Computed values

Calculations on the gas-phase abstraction Si(CH3)3(N(CH3)2) + Br → Si(CH2)(CH3)2(N(CH3)2) + HBr with ωB97X-D3(BJ) yield a newly formed Br–H bond distance in product 2 of 1.42 Å, a Br-H Mayer BO (bond formed, product 2) of 0.99 and a Hirshfeld partial charge q(Br) in the second product of -0.10 e.
With HSE06 on r2SCAN geometries, we obtain for a Zn atom (bonded to 4 O; 3.70 Å from the defect) at an O vacancy (charge 0; the missing O was bonded to 2 In and 2 Zn; nearest metals In at 1.6 Å, Zn at 1.8 Å, In at 2.3 Å, Zn at 2.5 Å and Zn at 3.4 Å) in amorphous mixed oxide of indium, gallium and zinc in the atomic proportions 2:1:3 (remark: such values missed their lab check; a learned potential made the glass) a ⁶⁷Zn quadrupolar coupling constant C_Q of 18.2 MHz.
Calculations on the reaction SiH2Cl2* → SiH2Cl* + Cl* on Ni/Si-terminated NiSi(111) with 1.9 dmap (1-dimethylamino-2-propoxide) per nm² preadsorbed (1.54 nm² cell, dmap: 1-dimethylamino-2-propoxide) with harmonic transition-state theory on optB88-vdW//rev-vdW-DF2 (remark: the same calculation in rev-vdW-DF2 missed its lab check on clean surfaces' barriers; an adsorbed state may be short-lived; only a state on top of the layer, and a chemisorbed one may have been missed; the layer has a lower arrangement that the search missed; the barrier may be too high, as the path starts above the reactants' lowest state; only an estimate, as no saddle converged) yield a log₁₀ of the forward rate constant kf (s⁻¹) at 200 °C of 6.0, a log₁₀ of the forward rate constant kf (s⁻¹) at 300 °C of 7.0 and a log₁₀ of the forward rate constant kf (s⁻¹) at 400 °C of 7.7.
Calculations on perovskite BaTiO3 with 1 Mg_Ti and 1 W_Ti substitutions in 8 formula units (minimum-energy configuration among those sampled, fully optimized, Cm symmetry, a ≤ b ≤ c in pseudocubic notation) with PBEsol (remark: not checked against measurements; includes local shifts around the defects) yield an avg. Ti polar shift ∥ a of 0.068 Å, an avg. Ti polar shift ∥ b of 0.068 Å and a mean Ti polar displacement along the c axis of 0.118 Å.
Calculations on a gallium vacancy neighboring aluminum on the gallium site in wurtzite GaN (spin-polarized, total moment 1 μB at charge state -2 and 0 μB at charge state -3) with r2SCAN (remark: such barriers missed their lab check, and real ones can be far lower) yield a classical electron trapping barrier from configuration-coordinate potential energy curves, defect charge -2 before capture of 0.01 eV, a non-radiative electron-capture barrier by Marcus theory, starting from charge state -2 of 0.03 eV and a Marcus activation energy for hole capture by the defect in charge state -3 of 1.03 eV.
Calculations on zirconium on the indium site in Al3InAs4 in P-43m, cubic (chemically ordered alloy, elemental reservoirs (Δμi = 0 for all species)) with r2SCAN with HSE06 band edges (remark: not checked against measurements) yield a formation energy (EF = Eg/2) of 0.24 eV and a ground-state defect charge for EF − EV = Eg/2 of 1 e.
With r2SCAN ΔSCF on r2SCAN+rVV10 geometries, we obtain for an F atom (in CHF; bonded to C) of reacted CHF3 (split into CHF (on N) and 2 × F (on Si)) on bare β-Si3N4 (0001) surface (θ = 0.67 nm⁻²) (remark: not checked against measurements; the surface is metastable, as it has a lower form; other products may be lower; less sure, as electrons probably drifted into a level that the hole pulls down) a F 1s core-electron binding energy shift (ΔCEBE) relative to F bound to C in an isolated CHF3 molecule of -0.71 eV and a final-state effect on the F 1s core-electron binding energy shift from F bonded to C in gaseous CHF3 of -2.22 eV.
With DD-PBE0 on HSE06 geometries, we obtain for lead on the hafnium site in m-HfO2 (charge +1, spin 1/2, about C1 symmetry, nucleus: O with 3 Hf at 2.05 to 2.13 Å, 2.66 Å from the atom with the most spin) a ¹⁷O Fermi contact term of -3.70 MHz, a ¹⁷O anisotropic hfi parameter (A∥ − a)/2 of -6.96 MHz and a Voronoi spin population of the atom of 0.039 electrons.
With HSE06 on r2SCAN geometries, we obtain for an In atom (neighbours O at 2.17, 2.18, 2.20 and 2.30 Å; nearest metal Zn at 3.07 Å; 5.39 Å from the defect) with the most spin in its sphere at an O vacancy (charge +1; the missing O was bonded to 1 In, 1 Ga and 2 Zn; nearest metals Ga at 2.0 Å, In at 2.1 Å, Zn at 2.7 Å, Zn at 2.8 Å and In at 3.3 Å) in low-density amorphous structure of InGaZnO4 at 4.75 grams per cubic centimetre (remark: a learned potential made the glass; this form is never the stable one in HSE06) a s contribution to the local spin moment in the PAW sphere of 0.136 electrons, a spin-up minus spin-down p occupancy of the atom's PAW sphere of 0.042 electrons and a spin-up minus spin-down d occupation in the atom's PAW sphere of 0.009 electrons.
Calculations on the Mo-O pair (Mo on Ru's site and interstitial O) in Ru in P63/mmc, hexagonal (separated by 2.78 Å, 3 host atoms adjacent to both, 4 Ru around O, 96-site supercell) with r2SCAN yield a nearest O–Ru separation of 1.88 Å.
Calculations on randomly placed Ti atoms on Si sites in TiSi in Pnma, orthorhombic (6% of Si sites or 3.1 defects per 100 total sites, initial magnetic moments parallel) with PBEsol (remark: relaxed without spin) yield an rms displacement u_rms of atoms from their lattice sites of 0.10 Å and a largest principal strain against the perfect crystal at equal volume, in any cell, uncertain by up to 2 points of 1.3 %.
With r2SCAN on r2SCAN+rVV10 geometries, we obtain for a Si atom (bonded to 3 Cl and Si; one of 2 alike) of intact adsorbed Si2Cl6 on clean AlN(10-10) (θ = 1.08 nm⁻²) (remark: at best metastable, as a reacted form is lower) a ground-state partial charge on Si from Bader analysis of 2.19 e.
With rev-vdW-DF2 with HSE06 band edges, we obtain for yttrium on the zinc site in Zn4SeS3 in P-43m, cubic (chemically ordered alloy, elemental reservoirs (Δμi = 0 for all species)) (remark: not checked against measurements) a formation energy (EF = Eg/2) of -1.64 eV and a ground-state defect charge for EF − EV = Eg/2 of 1 e.
Calculations on the reaction MoOCl3* + Zn* → MoOCl2* + ZnCl* on Mo(110) precovered with 14.3 Zn per nm² (1.12 nm² cell) with r2SCAN+rVV10//rev-vdW-DF2 (remark: the same calculation in rev-vdW-DF2 missed its lab check on clean surfaces' barriers; the clean surface's value is doubtful; the top lies below the separated reactants or products) yield a transition-state energy relative to that on the clean surface, both referenced to the gas phase of 3.50 eV.
With LAK on r2SCAN geometries, we obtain for an O atom (bonded to 1 In and 3 Ga; 3.17 Å from the defect) at an O vacancy holding one H (charge +1; as H on metal; the missing O was bonded to 2 Ga; nearest metals Ga at 1.8 Å, Ga at 2.0 Å, Ga at 2.7 Å, In at 3.3 Å and In at 3.6 Å) in In-Ga-O in the amorphous phase (In:Ga at. ratio 1:2) (remark: such values missed their lab check; a learned potential made the glass; the sign means little, as η is near 1) a ¹⁷O quadrupolar coupling constant C_Q of -3.49 MHz.
With DLPNO-CCSD(T)/CBS//B3LYP-D4 plus ωB97M-V/SMD solvation, we obtain for the aqueous cleavage of the Ge-H bond of GeH2(SiH3)-H (a cluster model of SiGe) by NH2O⁻ (3 further explicit waters, etchant at 1 mol/L, associative path) (remark: this method missed its lab check; in ωB97M-V/SMD it lies below a neighboring minimum, so is no barrier from that side) a free energy of the Ge–O bond-forming transition state TS1 relative to the isolated reactants at 25 °C of 83.0 kJ mol⁻¹.
With r2SCAN, we obtain for an O atom (bonded to 4 In; 3.07 Å from the defect) at interstitial H (charge -1; as a hydroxyl; nearest metals Zn at 2.4 Å, Zn at 2.5 Å, In at 2.7 Å, In at 2.8 Å and In at 3.0 Å) in amorphous In-Zn oxide (In:Zn = 2:1) (remark: such values missed their lab check; a learned potential made the glass; metals trap two of the electrons, and in HSE06 such forms are almost never as stable as charge +1; includes a lasting rearrangement of the glass) a ¹⁷O quadrupolar coupling constant C_Q of -1.71 MHz and an asymmetry parameter η of the electric field gradient tensor of 0.21.
With RPBE//rev-vdW-DF2, we obtain for the reaction CoH(PF3)4* → CoH(PF3)3* + PF3* on Si-terminated CoSi2(111) precovered with 8.1 H per nm² (1.49 nm² cell) (remark: the layer has a lower arrangement that the search missed; only an estimate, as no saddle converged) an ETS relative to the gas-phase reactant of 2.48 eV and a transition-state energy relative to that on the clean surface, both referenced to the gas phase of 0.40 eV.
Calculations on atomic N adsorbed on Ir(111) precovered with 3.1 acac per nm² (1.61 nm² cell, acac: acetylacetonate) with optB88-vdW//rev-vdW-DF2 (remark: the same calculation in rev-vdW-DF2 missed its lab check on clean surfaces; the layer rearranges into a lower form than its reference; the search may have missed a lower arrangement of the layer) yield a reaction energy of formation from gaseous NH3 and gaseous H2 of 0.75 eV.
With r2SCAN, we obtain for nitrogen vacancy near the Al2O3/Al0.25Ga0.75N(0001) interface (3.5 Å into the Al0.25Ga0.75N from interface 2 (N-face (000-1) Al0.25Ga0.75N against Al2O3), site bonded to 4 Ga) (remark: one site in one model; shallow levels aren't counted) an energetically favoured charge state with EF at the top of the Al0.25Ga0.75N valence band of 3 e and a lowest-energy charge state with the Fermi level at the Al0.25Ga0.75N CBM of -1 e.
With PBEsol, we obtain for Ge-alloyed SrHfO3 perovskite with 1 Ge on the Hf sublattice per 8 formula units (fully relaxed, space group P-1, pseudocubic a ≤ b ≤ c, single-domain response at constant strain, 0 K) (remark: not checked against measurements; functionals give different space groups) a dielectric constant along b between fields of ±1 MV/cm of 33.5, a b-axis polarisation at 1 MV/cm relative to zero field of 2.88 μC cm⁻² and an energy storage density at 1 MV/cm along b of 1.44 J/cm³.
Calculations on the reaction O-Sb(NMe2)2* + H2S → O-Sb(NMe2)(SH)* + HNMe2 (co-reactant's ligand exchange; following O-H* + Sb(NMe2)3 → O-Sb(NMe2)2* + HNMe2; the grafted Sb is bonded to one O of the surface) on hydroxylated (101) surface of α-cristobalite SiO2, 4.9 OH nm⁻², all single silanols (in-plane supercell area 1.63 nm²) with transition-state theory on r2SCAN+rVV10 (remark: this method missed its lab check on barriers) yield a log₁₀ of the rate of crossing the barrier from the gas, per free site, in s⁻¹, at p = 1 Torr and T = 100 °C of 3.4, a log₁₀ of the rate of crossing the barrier from the gas, per free site, in s⁻¹, at p = 1 Torr and T = 200 °C of 3.0, a log₁₀ of the rate of crossing the barrier from the gas, per free site, in s⁻¹, at p = 1 Torr and T = 300 °C of 2.8, a log₁₀ of the rate of crossing the barrier from the gas, per free site, in s⁻¹, at p = 1 Torr and T = 400 °C of 2.7, a log10 of the rate coefficient in s⁻¹ for crossing the barrier out of the adsorbed state at 100 °C of 8.4 and a log10 of the rate coefficient in s⁻¹ for crossing the barrier out of the adsorbed state at 200 °C of 9.1.
With B3LYP-D4/C-PCM, we obtain for the first transition state in the aqueous cleavage of the Si-Si bond of SiF3-SiH2OH (a cluster model of silicon) by HF (3 further explicit waters, etchant at 1 mol/L, associative path; at this point: Si-F forms, Si-O forms and H transfer) a Si–Si(leaving group) distance of 2.364 Å and an absolute value of the imaginary frequency of 149 cm-1.
Calculations on an O atom (bonded to 2 In and 1 Zn; 2.68 Å from the defect) at interstitial H (charge -1; as H on metal; nearest metals Zn at 1.7 Å, In at 2.0 Å, Zn at 2.5 Å, Zn at 3.2 Å and In at 3.3 Å) in amorphous In-Zn oxide (In:Zn = 5:1) with r2SCAN (remark: not checked against measurements; a learned potential made the glass; usually not the lowest form at this charge; without the cell's charged background, about 0.2 eV higher per unit of positive charge; with the core hole its sign may differ) yield an O 1s BE shift (initial state only) vs. mean O BE of the defect-free film of -0.57 eV and a defect-induced initial-state shift in the O 1s binding energy of the same atom of -0.05 eV.